{"formula": "Y2Co15Cu2", "sg": "R-3m", "xc": "r2SCAN", "yttrium site moment [μB]": -0.23, "copper site moment [μB]": 0.04}